Relaxed structures from a DFT study of interstitial Ta in BiSbTe3 (P2/m)

They can include metastable forms and reference structures, such as a clean host or a free molecule. Learned potentials proposed many of the starting structures, and made any amorphous part.

A periodic cell (Bi20Sb20TaTe60, atomic moments summing to 0.7 μB), relaxed in r2SCAN+rVV10:
101
Lattice="10.0357 4.3389 -10.3972 -2.5098 13.0166 10.3928 12.5419 4.3389 10.384" pbc="T T T"
Te 7.591 4.314 -6.711
Te 11.207 6.478 -6.632
Te 13.865 6.522 -3.77
Te 9.973 4.331 -3.689
Te 6.316 6.491 -3.739
Te 9.945 8.662 -3.696
Bi 5.014 4.317 -2.022
Sb 8.767 6.467 -2.016
Sb 16.305 6.464 -1.985
Bi 12.542 8.678 -2.049
Sb 8.701 10.743 -1.963
Te 11.287 10.874 -0.054
Te 3.745 2.157 0.011
Te 7.502 4.341 0
Te 11.3 6.518 -0.017
Te 7.55 8.694 -0.04
Te 15.075 8.698 -0.041
Te 7.52 12.996 0.012
Te 3.738 6.473 0.061
Sb 13.875 6.61 1.932
Sb 13.819 10.862 1.943
Bi 2.495 4.32 2.04
Bi 9.937 4.351 2.02
Sb 6.255 6.486 2.042
Bi 10.05 8.687 1.997
Bi 17.577 8.665 1.993
Sb 21.341 10.814 2
Sb 6.308 10.861 1.993
Bi 10.038 13.02 2.023
Bi 17.563 13.019 2.012
Sb 6.299 15.18 1.97
Sb 13.815 15.175 1.988
Bi 10.014 17.345 2.013
Bi 2.484 8.649 2.069
Te 12.636 8.704 3.647
Te 5.083 4.334 3.702
Te 8.722 6.543 3.747
Te 16.249 6.513 3.739
Te 5.108 8.665 3.678
Te 8.738 10.844 3.736
Te 16.249 10.833 3.706
Te 5.106 13.012 3.675
Te 12.62 13.002 3.669
Te 20.128 12.986 3.658
Te 8.713 15.166 3.747
Te 16.241 15.159 3.732
Te 12.606 17.343 3.678
Te 1.196 6.487 3.788
Te 1.555 10.799 4.028
Te 7.499 4.439 6.618
Te 3.812 6.528 6.604
Te 11.337 6.628 6.648
Te 3.807 15.201 6.649
Te 11.36 15.202 6.642
Te -0.131 8.827 6.671
Te 7.476 8.752 6.712
Te 3.969 10.886 6.675
Te 11.361 10.912 6.674
Te 7.5 13.05 6.745
Te 14.976 13.03 6.723
Te 18.818 15.072 6.674
Te 15.009 17.342 6.688
Te 14.948 8.757 6.755
Bi 10.029 4.406 8.292
Sb 6.284 6.513 8.312
Bi 2.562 8.719 8.312
Bi 2.582 13.016 8.345
Bi 10.056 17.378 8.35
Sb 13.724 6.624 8.414
Bi 10.026 8.747 8.386
Bi 17.53 12.962 8.401
Bi 10.057 13.055 8.395
Sb 13.788 15.209 8.393
Bi 17.581 17.284 8.36
Sb -1.249 10.891 8.529
Sb 6.31 10.867 8.455
Sb 13.756 10.936 8.462
Sb 6.317 15.184 8.465
Te 8.792 6.492 10.33
Te 5 8.691 10.35
Te 12.621 17.479 10.297
Te 16.329 19.518 10.343
Te 12.529 4.363 10.4
Te 12.554 8.656 10.377
Te 1.27 10.854 10.396
Te 5.001 13.035 10.395
Te 8.727 15.207 10.412
Te 16.316 15.196 10.376
Te 8.834 10.89 10.459
Te 12.517 13.092 10.492
Sb 11.313 10.877 12.409
Sb 3.75 15.165 12.37
Sb 11.257 15.462 12.442
Bi 15.066 17.338 12.449
Bi 7.551 13.037 12.475
Te 10.007 17.522 14.142
Te 6.188 15.197 14.156
Te 10.012 12.756 14.353
Ta 11.334 15.144 15.091
Te 8.973 15.177 16.965
Te 12.415 17.212 17.015

A periodic cell (Bi20Sb20TaTe60, charge +3), relaxed in r2SCAN+rVV10:
101
Lattice="10.0357 4.3389 -10.3972 -2.5098 13.0166 10.3928 12.5419 4.3389 10.384" pbc="T T T"
Te 7.613 4.368 -6.678
Te 11.224 6.526 -6.6
Te 13.887 6.566 -3.811
Te 9.979 4.363 -3.716
Te 6.339 6.51 -3.742
Te 9.957 8.698 -3.701
Sb 16.332 6.525 -2.065
Bi 12.545 8.724 -2.066
Bi 5.031 4.339 -2.04
Sb 8.791 6.519 -2.012
Sb 8.697 10.767 -1.939
Te 11.3 10.912 -0.055
Te 0.005 0.048 0.022
Te 3.79 2.196 0.03
Te 7.558 4.388 0.037
Te 11.323 6.548 -0.035
Te 7.555 8.723 -0.033
Te 15.082 8.721 -0.013
Te 7.537 13.04 0.017
Te 3.775 6.527 0.072
Sb 13.944 6.721 1.815
Bi 9.984 4.352 1.998
Bi 2.485 8.616 2.015
Bi 10.069 8.718 1.985
Bi 17.608 8.754 2.012
Sb 21.355 10.831 2.023
Sb 13.816 10.926 1.968
Bi 10.033 13.03 2.05
Bi 17.571 13.077 2.031
Sb 6.317 15.213 2.013
Sb 13.809 15.203 1.996
Bi 10.023 17.374 2.047
Bi 2.531 4.313 2.079
Sb 6.304 6.51 2.07
Sb 6.274 10.86 2.053
Te 12.668 8.74 3.621
Te 20.153 13.02 3.644
Te 5.111 4.374 3.744
Te 8.774 6.582 3.739
Te 16.281 6.605 3.687
Te 5.083 8.712 3.71
Te 16.251 10.907 3.718
Te 5.072 13.07 3.673
Te 12.628 13.056 3.691
Te 16.235 15.221 3.708
Te 12.624 17.384 3.699
Te 1.191 6.515 3.76
Te 8.74 10.876 3.756
Te 8.735 15.21 3.775
Te 7.564 4.532 6.541
Te 3.835 6.562 6.574
Te 11.403 6.609 6.604
Te 7.514 8.797 6.645
Te 3.896 10.913 6.627
Te 11.396 10.914 6.624
Te 11.377 15.225 6.592
Te 14.99 8.716 6.724
Te -0.135 8.852 6.683
Te 14.997 13.028 6.684
Te 7.49 13.076 6.693
Te 18.844 15.109 6.66
Te 3.871 15.214 6.673
Te 15.03 17.358 6.657
Sb 6.334 6.608 8.196
Bi 10.03 4.528 8.287
Sb 13.804 6.502 8.341
Bi 2.626 8.741 8.347
Bi 10.073 13.085 8.34
Sb 13.813 15.23 8.331
Bi 10.077 17.424 8.29
Bi 10.075 8.788 8.357
Sb 6.305 10.924 8.397
Sb 13.787 10.929 8.408
Bi 2.53 13.018 8.353
Bi 17.545 12.979 8.385
Sb 6.313 15.236 8.4
Bi 17.588 17.271 8.369
Sb -1.263 10.858 8.614
Te 12.659 17.564 10.185
Te 8.812 6.543 10.305
Te 5.016 8.728 10.326
Te 12.573 8.692 10.408
Te 1.269 10.886 10.397
Te 8.814 10.903 10.382
Te 5.013 13.066 10.395
Te 12.544 13.066 10.428
Te 8.858 15.234 10.441
Te 16.316 15.219 10.375
Te 16.342 19.56 10.377
Sb 11.409 10.747 12.256
Bi 7.428 13.103 12.344
Bi 15.088 17.52 12.297
Sb 3.753 15.201 12.411
Sb 11.411 15.43 12.366
Te 6.211 15.233 14.149
Te 10.145 17.363 14.169
Te 9.903 12.682 14.261
Te 13.77 15.246 14.252
Ta 11.095 14.855 15.131
Te 8.964 15.196 17.021
Te 12.467 17.32 17.082

A periodic cell (Bi20Sb20TaTe60, charge +1, atomic moments summing to 1.3 μB), relaxed in r2SCAN+rVV10:
101
Lattice="10.0357 4.3389 -10.3972 -2.5098 13.0166 10.3928 12.5419 4.3389 10.384" pbc="T T T"
Te 10.027 4.364 -10.37
Te 7.597 4.345 -6.692
Te 11.212 6.507 -6.617
Te 6.328 6.483 -3.753
Te 13.879 6.522 -3.78
Te 9.978 4.327 -3.705
Te 9.952 8.667 -3.694
Bi 12.552 8.689 -2.054
Bi 5.004 4.323 -2.045
Sb 8.775 6.478 -2.018
Sb 16.32 6.484 -2.001
Sb 8.7 10.75 -1.951
Te 3.761 2.161 0.011
Te 7.519 4.348 0.008
Te 11.305 6.522 -0.018
Te 7.545 8.698 -0.039
Te 15.076 8.7 -0.026
Te 11.295 10.877 -0.043
Te 7.518 13 0.028
Te 3.755 6.483 0.052
Sb 13.898 6.636 1.894
Bi 2.498 4.324 2.048
Bi 9.957 4.351 2.007
Bi 2.492 8.645 2.045
Bi 10.049 8.692 2.001
Bi 17.584 8.697 2.003
Sb 21.345 10.83 2.012
Sb 6.296 10.857 2.018
Sb 13.816 10.878 1.962
Bi 10.035 13.014 2.028
Bi 17.559 13.038 2.02
Sb 6.304 15.197 1.995
Sb 13.81 15.184 1.993
Bi 10.018 17.359 2.033
Sb 6.269 6.487 2.053
Te 12.641 8.718 3.646
Te 5.086 4.347 3.718
Te 16.259 6.55 3.726
Te 5.093 8.678 3.696
Te 16.244 10.859 3.72
Te 5.095 13.039 3.677
Te 12.625 13.026 3.682
Te 20.134 13.013 3.67
Te 16.234 15.186 3.731
Te 12.615 17.361 3.694
Te 1.196 6.521 3.794
Te 8.732 6.553 3.751
Te 8.734 10.856 3.753
Te 8.72 15.185 3.757
Te 7.523 4.447 6.606
Te 3.829 6.525 6.598
Te 11.349 6.609 6.633
Te 3.931 10.869 6.639
Te 11.37 10.9 6.645
Te 3.826 15.191 6.634
Te 11.366 15.201 6.626
Te 7.481 8.741 6.682
Te 14.959 8.709 6.718
Te -0.12 8.803 6.675
Te 7.484 13.041 6.721
Te 14.982 13.024 6.696
Te 18.836 15.082 6.664
Te 15.01 17.34 6.681
Bi 10.036 4.445 8.306
Sb 6.303 6.54 8.284
Bi 2.58 8.721 8.33
Bi 2.546 13 8.319
Bi 10.062 17.387 8.333
Sb 13.716 6.612 8.432
Bi 10.033 8.759 8.372
Sb 6.302 10.884 8.429
Sb 13.766 10.924 8.433
Bi 17.54 12.967 8.386
Bi 10.061 13.057 8.375
Sb 6.293 15.195 8.433
Sb 13.8 15.204 8.374
Bi 17.583 17.283 8.359
Sb -1.257 10.85 8.563
Te 8.795 6.515 10.333
Te 5.011 8.699 10.349
Te 12.618 17.488 10.287
Te 16.335 19.542 10.35
Te 12.561 8.667 10.367
Te 1.268 10.859 10.402
Te 8.815 10.892 10.431
Te 4.995 13.038 10.381
Te 12.537 13.063 10.44
Te 8.776 15.21 10.422
Te 16.318 15.202 10.371
Sb 11.317 10.882 12.432
Bi 7.502 13.058 12.44
Sb 3.75 15.175 12.388
Sb 11.305 15.389 12.436
Bi 15.072 17.428 12.378
Te 10.056 17.502 14.135
Te 6.195 15.213 14.161
Te 9.956 12.78 14.327
Te 13.981 15.217 14.299
Ta 11.282 15.107 15.164
Te 8.955 15.186 16.997
Te 12.404 17.215 17.05

A periodic cell (Bi20Sb20TaTe60, charge +5), relaxed in r2SCAN+rVV10:
101
Lattice="10.0357 4.3389 -10.3972 -2.5098 13.0166 10.3928 12.5419 4.3389 10.384" pbc="T T T"
Te 10.031 4.375 -10.36
Te 7.604 4.343 -6.645
Te 11.221 6.5 -6.587
Te 13.869 6.555 -3.761
Te 9.968 4.356 -3.714
Te 6.333 6.5 -3.727
Te 9.954 8.688 -3.669
Sb 16.324 6.544 -2.072
Bi 5.007 4.323 -2.03
Sb 8.772 6.524 -1.991
Bi 12.517 8.716 -1.997
Sb 8.685 10.776 -1.944
Te 3.759 2.164 0.016
Te 7.516 4.355 0.03
Te 3.755 6.504 0.043
Te 11.298 6.511 0.016
Te 7.539 8.715 -0.037
Te 11.282 10.883 0.004
Te 7.524 13.015 0.041
Te 11.297 15.192 0.036
Te 15.049 8.688 0.06
Sb 13.881 6.695 1.922
Bi 9.904 4.349 2.013
Sb 6.267 6.472 2.04
Bi 2.517 8.566 2.029
Bi 10.044 8.697 2.015
Sb 13.798 10.9 2.003
Bi 17.554 13.045 2.043
Bi 2.518 4.275 2.059
Bi 17.578 8.727 2.069
Sb 6.262 10.837 2.066
Sb 21.337 10.809 2.063
Bi 10.014 13.003 2.106
Sb 6.297 15.185 2.056
Sb 13.776 15.192 2.07
Bi 10.022 17.349 2.085
Te 5.088 4.341 3.719
Te 5.076 8.673 3.713
Te 12.62 8.736 3.681
Te 5.086 13.039 3.716
Te 12.604 13.031 3.738
Te 20.144 13.01 3.676
Te 16.224 15.201 3.746
Te 12.606 17.363 3.732
Te 1.191 6.473 3.756
Te 8.704 6.521 3.764
Te 16.248 6.567 3.76
Te 8.706 10.83 3.789
Te 16.24 10.897 3.757
Te 8.722 15.19 3.81
Te 3.81 6.533 6.647
Te 11.334 6.551 6.631
Te 11.34 10.851 6.613
Te 11.353 15.207 6.609
Te 7.473 4.333 6.724
Te 7.463 8.702 6.707
Te 14.967 8.69 6.705
Te -0.172 8.881 6.685
Te 3.883 10.871 6.656
Te 7.458 13.026 6.68
Te 14.98 13.024 6.684
Te 18.853 15.144 6.653
Te 3.833 15.179 6.666
Te 15.006 17.364 6.7
Sb 13.734 6.446 8.345
Sb 13.778 10.845 8.314
Bi 10.037 13.024 8.301
Sb 6.239 15.198 8.313
Sb 13.799 15.197 8.331
Bi 10.034 17.408 8.29
Bi 10.069 4.435 8.38
Sb 6.253 6.602 8.378
Bi 2.555 8.719 8.353
Bi 10.022 8.73 8.4
Sb 6.287 10.873 8.429
Bi 2.511 12.947 8.38
Bi 17.552 12.987 8.379
Bi 17.585 17.272 8.409
Sb -1.276 10.819 8.665
Te 4.995 8.693 10.349
Te 8.782 6.5 10.36
Te 12.55 8.66 10.407
Te 8.795 10.876 10.397
Te 4.991 13.023 10.394
Te 12.542 13.02 10.42
Te 8.802 15.201 10.435
Te 16.306 15.216 10.382
Te 16.325 19.539 10.424
Te 12.532 17.377 10.451
Sb 11.303 15.218 11.964
Sb 11.39 10.69 12.297
Bi 7.383 13.06 12.387
Sb 3.719 15.179 12.393
Bi 15.09 17.491 12.381
Te 6.16 15.194 14.145
Te 10.017 12.893 14.167
Te 10.054 17.403 14.175
Te 13.835 15.198 14.259
Ta 11.22 15.116 15.037
Te 9.018 15.186 17.043
Te 12.424 17.23 17.076

A periodic cell (Bi20Sb20TaTe60, charge +2, atomic moments summing to 0.7 μB), relaxed in r2SCAN+rVV10:
101
Lattice="10.0357 4.3389 -10.3972 -2.5098 13.0166 10.3928 12.5419 4.3389 10.384" pbc="T T T"
Te 10.028 4.377 -10.36
Te 7.605 4.368 -6.684
Te 11.217 6.523 -6.611
Te 6.33 6.499 -3.751
Te 13.882 6.54 -3.794
Te 9.977 4.339 -3.712
Te 9.954 8.686 -3.694
Bi 5.003 4.331 -2.057
Bi 12.55 8.704 -2.064
Sb 8.78 6.497 -2.028
Sb 16.323 6.5 -2.033
Sb 8.69 10.751 -1.922
Te 3.781 2.175 0.018
Te 7.536 4.364 0.021
Te 3.764 6.497 0.048
Te 11.313 6.532 -0.031
Te 7.543 8.703 -0.034
Te 15.079 8.71 -0.016
Te 11.296 10.888 -0.045
Te 7.513 13.011 0.032
Sb 13.922 6.68 1.826
Bi 2.502 4.325 2.046
Bi 9.97 4.342 1.977
Bi 2.491 8.64 2.008
Bi 10.053 8.698 1.996
Bi 17.594 8.734 2.015
Sb 21.353 10.844 2.016
Sb 6.279 10.857 2.039
Sb 13.812 10.9 1.976
Bi 10.027 13.02 2.03
Bi 17.567 13.066 2.034
Sb 6.313 15.21 2.018
Sb 13.805 15.188 1.996
Bi 10.019 17.372 2.038
Sb 6.281 6.494 2.065
Te 12.652 8.721 3.629
Te 5.085 4.361 3.726
Te 8.751 6.555 3.739
Te 16.269 6.574 3.698
Te 5.079 8.687 3.703
Te 16.247 10.884 3.729
Te 12.617 13.04 3.688
Te 20.141 13.031 3.673
Te 5.078 13.053 3.68
Te 16.227 15.208 3.722
Te 12.617 17.373 3.693
Te 1.193 6.53 3.778
Te 8.734 10.863 3.752
Te 8.731 15.199 3.767
Te 7.549 4.492 6.569
Te 3.833 6.539 6.589
Te 11.376 6.62 6.627
Te 3.901 10.878 6.626
Te 11.379 10.904 6.629
Te 11.371 15.21 6.604
Te 14.971 8.702 6.708
Te -0.118 8.821 6.704
Te 7.491 8.77 6.661
Te 14.989 13.026 6.683
Te 7.48 13.055 6.711
Te 18.843 15.098 6.663
Te 3.847 15.195 6.654
Te 15.017 17.349 6.664
Sb 6.327 6.576 8.229
Bi 10.034 4.504 8.295
Bi 2.497 12.992 8.292
Sb 13.807 15.211 8.349
Bi 10.064 17.399 8.307
Sb 13.729 6.608 8.438
Bi 2.611 8.725 8.356
Bi 10.044 8.785 8.368
Sb 6.298 10.906 8.423
Sb 13.773 10.923 8.42
Bi 17.536 12.979 8.383
Bi 10.066 13.068 8.351
Sb 6.298 15.21 8.422
Bi 17.582 17.285 8.351
Sb -1.267 10.847 8.599
Te 12.641 17.528 10.225
Te 8.801 6.533 10.322
Te 5.019 8.708 10.346
Te 12.564 8.68 10.365
Te 1.266 10.873 10.398
Te 8.797 10.902 10.403
Te 4.996 13.047 10.387
Te 12.543 13.052 10.414
Te 8.83 15.215 10.434
Te 16.313 15.205 10.371
Te 16.338 19.555 10.367
Bi 15.094 17.503 12.317
Sb 11.335 10.877 12.418
Bi 7.434 13.09 12.381
Sb 3.74 15.194 12.394
Sb 11.41 15.403 12.433
Te 6.196 15.229 14.149
Te 10.115 17.439 14.142
Te 13.867 15.238 14.226
Te 9.914 12.766 14.311
Ta 11.201 14.999 15.2
Te 8.943 15.191 17.017
Te 12.39 17.231 17.06

A periodic cell (Bi20Sb20TaTe60, charge +4, atomic moments summing to 0.7 μB), relaxed in r2SCAN+rVV10:
101
Lattice="10.0357 4.3389 -10.3972 -2.5098 13.0166 10.3928 12.5419 4.3389 10.384" pbc="T T T"
Te 10.002 4.395 -10.291
Te 7.58 4.362 -6.639
Te 11.212 6.529 -6.573
Te 13.868 6.56 -3.783
Te 9.959 4.347 -3.727
Te 6.326 6.481 -3.75
Te 9.94 8.682 -3.657
Bi 4.988 4.297 -2.073
Sb 16.326 6.555 -2.082
Sb 8.765 6.487 -2.001
Bi 12.524 8.703 -2.01
Sb 8.665 10.722 -1.887
Te 3.747 2.147 0.011
Te 7.506 4.341 0.025
Te 3.758 6.488 0.026
Te 11.294 6.504 -0.008
Te 7.517 8.687 -0.025
Te 15.054 8.688 0.028
Te 11.276 10.872 0.014
Te 7.496 13 0.079
Te 11.305 15.195 0.078
Sb 13.906 6.661 1.885
Bi 2.507 4.281 2.038
Bi 9.914 4.325 1.967
Bi 2.495 8.558 1.982
Bi 10.044 8.675 2.015
Bi 17.576 8.729 2.049
Sb 13.805 10.89 2.004
Sb 6.258 6.454 2.054
Sb 6.243 10.818 2.08
Sb 21.327 10.855 2.085
Bi 10.01 12.996 2.109
Bi 17.578 13.079 2.082
Sb 6.273 15.192 2.076
Sb 13.807 15.198 2.079
Bi 10.013 17.36 2.11
Te 5.074 4.338 3.723
Te 8.721 6.499 3.748
Te 16.248 6.56 3.735
Te 5.041 8.663 3.71
Te 12.632 8.694 3.659
Te 5.049 13.021 3.718
Te 12.612 13.026 3.733
Te 20.146 13.086 3.715
Te 12.614 17.371 3.738
Te 1.2 6.484 3.762
Te 8.699 10.814 3.787
Te 16.245 10.891 3.754
Te 8.709 15.189 3.82
Te 16.254 15.233 3.774
Te 11.331 6.547 6.639
Te 11.355 10.844 6.582
Te 14.99 13.007 6.643
Te 3.803 15.159 6.628
Te 11.349 15.201 6.579
Te 7.492 4.373 6.694
Te 3.81 6.538 6.653
Te 14.966 8.624 6.67
Te 7.461 8.697 6.681
Te 3.864 10.842 6.651
Te 7.445 13.021 6.661
Te 18.863 15.151 6.652
Te 15.01 17.367 6.679
Te -0.134 8.839 6.797
Sb 6.27 6.589 8.347
Sb 13.784 10.854 8.303
Bi 10.045 13.031 8.291
Bi 17.537 12.981 8.342
Sb 6.249 15.194 8.32
Sb 13.787 15.192 8.319
Bi 10.048 17.395 8.29
Bi 10.034 4.481 8.426
Sb 13.697 6.544 8.415
Bi 2.618 8.714 8.434
Bi 10.027 8.754 8.368
Sb 6.297 10.884 8.406
Bi 2.569 12.958 8.386
Bi 17.538 17.247 8.42
Sb -1.287 10.823 8.787
Te 12.568 12.977 10.296
Te 8.755 15.194 10.323
Te 12.566 17.389 10.32
Te 8.773 6.547 10.377
Te 5.028 8.695 10.379
Te 12.539 8.684 10.395
Te 8.787 10.888 10.393
Te 5.01 13.025 10.397
Te 16.284 15.184 10.376
Te 16.316 19.542 10.405
Sb 11.316 15.232 12.001
Sb 11.383 10.81 12.351
Bi 7.452 13.097 12.416
Sb 3.723 15.172 12.391
Bi 15.063 17.48 12.361
Te 10.132 13.12 14.029
Te 10.159 17.221 13.997
Te 6.159 15.216 14.147
Te 13.648 15.194 14.057
Ta 11.267 15.186 15.573
Te 8.922 15.198 17.133
Te 12.426 17.256 17.152

A periodic cell (Bi20Sb20TaTe60, charge +3), relaxed in r2SCAN+rVV10:
101
Lattice="10.0357 4.3389 -10.3972 -2.5098 13.0166 10.3928 12.5419 4.3389 10.384" pbc="T T T"
Te 7.582 4.334 -6.692
Te 11.185 6.44 -6.632
Te 9.949 4.336 -3.683
Te 6.331 6.48 -3.711
Te 13.842 6.511 -3.743
Te 9.913 8.645 -3.623
Bi 5.006 4.305 -2.028
Sb 8.758 6.455 -1.954
Sb 16.3 6.511 -2.034
Bi 12.505 8.654 -1.987
Sb 8.642 10.659 -1.827
Te 11.217 15.158 -0.055
Te 3.732 2.138 0.016
Te 7.494 8.653 0.013
Te 15.026 8.653 0.034
Te 11.254 10.823 0.029
Te 15.026 12.99 -0.038
Te 7.525 4.311 0.067
Te 3.728 6.491 0.091
Te 11.28 6.465 0.053
Te 7.409 12.83 0.192
Sb 13.876 6.607 1.932
Bi 2.467 4.251 2.036
Bi 17.576 8.728 2.005
Sb 6.245 10.844 2.041
Sb 21.339 10.778 1.975
Sb 13.792 10.855 2.01
Sb 6.254 15.152 2.05
Sb 13.755 15.155 1.983
Bi 9.997 17.3 2.044
Bi 9.922 4.287 2.053
Bi 2.508 8.515 2.092
Bi 10.034 8.652 2.056
Bi 9.995 12.962 2.094
Bi 17.558 13.04 2.052
Sb 6.208 6.431 2.163
Te 5.026 4.235 3.728
Te 16.27 6.594 3.717
Te 12.623 8.664 3.688
Te 16.239 10.854 3.738
Te 5.036 13.013 3.721
Te 12.597 12.998 3.706
Te 20.129 12.972 3.666
Te 16.191 15.169 3.716
Te 12.576 17.298 3.689
Te 1.142 6.421 3.782
Te 8.701 6.463 3.804
Te 4.982 8.499 3.825
Te 8.688 10.798 3.79
Te 8.691 15.147 3.787
Te -0.097 8.672 6.627
Te 11.356 10.865 6.616
Te 11.331 15.194 6.631
Te 7.456 4.332 6.706
Te 3.774 6.47 6.664
Te 11.349 6.54 6.653
Te 7.429 8.674 6.67
Te 14.978 8.708 6.737
Te 3.822 10.83 6.651
Te 7.446 13.027 6.701
Te 14.966 13.019 6.685
Te 18.843 15.122 6.696
Te 3.83 15.18 6.688
Te 14.997 17.342 6.725
Sb 6.239 6.523 8.337
Bi 10.005 8.724 8.335
Bi 10.061 4.425 8.4
Bi 2.573 8.686 8.412
Sb -1.362 10.611 8.426
Sb 6.276 10.852 8.391
Sb 13.773 10.881 8.361
Bi 2.586 12.956 8.441
Bi 10.04 13.024 8.355
Bi 17.509 12.96 8.37
Sb 6.257 15.19 8.388
Sb 13.751 15.182 8.384
Bi 10.03 17.362 8.351
Sb 13.688 6.623 8.521
Bi 17.518 17.22 8.472
Te 8.768 6.509 10.323
Te 12.507 8.681 10.376
Te 8.749 10.842 10.376
Te 5.012 12.989 10.392
Te 12.538 12.977 10.373
Te 8.761 15.167 10.393
Te 16.266 15.168 10.406
Te 12.531 17.349 10.377
Te 16.296 19.514 10.406
Sb 11.294 15.182 12.165
Sb 11.286 10.86 12.425
Bi 7.501 13.033 12.44
Sb 3.728 15.127 12.386
Bi 15.016 17.447 12.407
Te 10.12 13.069 14.085
Te 13.609 15.185 14.149
Te 10.177 17.178 14.078
Te 6.138 15.13 14.159
Ta 11.46 15.49 16.047
Te 8.787 15.152 16.94
Te 12.636 17.688 16.933
Te 10.044 17.321 20.731

A periodic cell (Bi10Sb10TaTe30, charge +3), relaxed in r2SCAN+rVV10 with forces of up to 0.11 eV/Å left:
51
Lattice="-7.5259 8.6777 0.0044 5.0161 4.3389 10.3884 2.5098 8.6777 -10.3928" pbc="T T T"
Sb 1.251 10.799 -8.363
Bi -2.622 13.015 -8.367
Te 0.048 13.095 -6.763
Te 3.722 10.816 -6.699
Te 0.078 8.827 -6.563
Te -3.826 15.185 -6.648
Te 2.518 13.039 -4.055
Te -1.286 10.834 -3.854
Te -1.234 6.467 -3.81
Te 2.44 8.537 -3.846
Te -1.248 15.159 -3.791
Te -5.12 12.983 -3.718
Bi 5.379 12.99 -2.25
Sb 1.072 10.462 -2.25
Bi -2.578 8.598 -2.082
Bi -2.508 12.999 -2.067
Bi -2.541 17.315 -2.094
Sb 1.185 6.38 -2.009
Sb -6.234 10.83 -2.032
Sb 1.029 15.392 -1.878
Ta 2.428 12.887 -1.483
Te 0.044 8.759 -0.175
Te -0.027 4.359 -0.056
Te -3.77 6.471 -0.081
Te 3.664 15.078 -0.058
Te -3.785 10.817 -0.039
Te 3.749 10.913 -0.003
Te 0.015 12.989 -0.036
Te 7.453 12.984 0.025
Te -3.753 15.188 -0.027
Te -0.148 17.557 0.139
Bi 2.467 4.328 1.95
Sb -1.261 6.486 2.021
Bi -4.992 8.682 1.982
Bi 2.487 8.694 2.012
Sb -1.233 10.84 2.038
Sb 6.274 10.877 2.017
Sb -1.3 15.232 1.977
Bi 2.509 13.04 2.318
Te -2.44 12.979 3.631
Te 1.209 6.519 3.707
Te 5.056 8.603 3.695
Te -2.458 8.672 3.687
Te 1.188 10.783 3.838
Te 1.159 15.243 3.823
Te 3.861 6.54 6.476
Te -3.666 10.764 6.539
Te -0.113 13.01 6.647
Te -0.127 8.646 6.681
Bi 2.497 8.617 8.268
Sb -1.227 10.799 8.362

A periodic cell (Bi10Sb10TaTe30, charge +3), relaxed in r2SCAN+rVV10 with forces of up to 0.15 eV/Å left:
51
Lattice="-7.5259 8.6777 0.0044 5.0161 4.3389 10.3884 2.5098 8.6777 -10.3928" pbc="T T T"
Sb 1.218 10.738 -8.434
Bi -2.456 13.054 -8.296
Te 0.084 8.684 -6.673
Te 0.132 12.925 -6.72
Te 3.723 10.895 -6.497
Te -3.832 15.074 -6.467
Ta -2.308 17.342 -5.622
Te -1.177 6.5 -3.804
Te -1.21 10.821 -3.768
Te -1.324 15.343 -3.778
Te -1.31 19.439 -3.769
Te 2.572 8.676 -3.713
Te -5.17 12.903 -3.703
Te 2.313 13.136 -3.7
Sb -6.313 10.728 -2.083
Bi -2.588 12.917 -2.06
Sb 1.249 15.318 -2.096
Sb 1.281 6.443 -2.023
Bi -2.428 8.63 -2.043
Sb 1.216 10.934 -2.01
Bi 4.928 13.068 -1.993
Bi -2.527 17.404 -1.788
Te -3.71 10.905 -0.082
Te 0.019 4.373 0.012
Te -3.808 6.5 0.023
Te 0.008 8.649 -0.035
Te 7.407 12.942 -0.04
Te 0.006 12.986 -0.024
Te -3.781 15.128 0.034
Te 3.761 15.188 -0.029
Te 3.748 10.891 0.069
Te 0.004 17.362 0.093
Sb -1.153 6.345 1.882
Bi -5.052 8.782 1.867
Sb -1.161 11.025 1.874
Bi 2.63 4.383 2.046
Bi 2.472 8.685 2.024
Sb 6.244 10.872 1.97
Bi 2.476 13.065 2.109
Sb -1.213 15.283 2.094
Te 1.206 6.466 3.725
Te 5.07 8.654 3.716
Te -2.371 13.005 3.721
Te -2.329 8.698 3.762
Te 1.194 10.859 3.75
Te 1.209 15.206 3.823
Te 3.769 6.49 6.613
Te -0.05 8.703 6.656
Te -0.102 12.964 6.704
Bi 2.593 8.696 8.341
Sb -1.238 10.776 8.422

A periodic cell (Bi10Sb10TaTe30, charge +1, atomic moments summing to 1.2 μB), relaxed in r2SCAN+rVV10 with forces of up to 0.17 eV/Å left:
51
Lattice="-7.5259 8.6777 0.0044 5.0161 4.3389 10.3884 2.5098 8.6777 -10.3928" pbc="T T T"
Sb 1.267 10.972 -8.471
Bi -2.478 13.068 -8.362
Te 0.14 8.721 -6.686
Te 3.689 10.873 -6.658
Te 0.082 13.012 -6.684
Te -3.852 15.188 -6.668
Te -1.31 6.686 -3.795
Te -1.326 10.779 -3.782
Te -1.255 15.195 -3.778
Te 2.455 8.745 -3.719
Te 2.38 13.019 -3.692
Te -5.189 13.152 -3.696
Bi 5.051 13.01 -2.06
Bi -2.475 17.409 -2.052
Sb 1.264 6.635 -2.04
Sb 1.225 10.812 -1.983
Sb -6.31 10.988 -1.992
Bi -2.575 13.079 -1.987
Sb 1.182 15.126 -2.047
Bi -2.55 8.697 -1.852
Te -0.009 4.332 -0.093
Te 3.738 6.533 -0.054
Te 3.803 15.291 -0.107
Te -3.786 6.484 0.017
Te -3.802 10.9 0.043
Te 3.693 10.87 0.002
Te -0.077 12.988 0.01
Te 0.005 17.419 -0.024
Te -0.016 8.711 0.068
Sb 6.284 10.791 1.913
Bi 2.441 4.376 2.037
Bi -5.077 8.702 2.006
Sb -1.253 10.9 1.981
Bi 2.527 13.162 1.956
Sb -1.301 15.138 1.988
Sb -1.262 6.591 2.065
Bi 2.492 8.73 2.086
Te 5.094 8.643 3.669
Te -2.475 8.656 3.695
Te -2.456 13.049 3.693
Te 1.183 6.522 3.789
Te 1.107 10.682 3.939
Te 1.161 15.333 3.884
Ta 2.524 12.98 4.808
Te 3.794 6.522 6.603
Te -3.706 10.869 6.581
Te 0.04 13.019 6.634
Te -0.174 8.596 6.664
Bi 2.421 8.608 8.324
Sb -1.258 10.77 8.367
Te 4.993 4.341 10.356
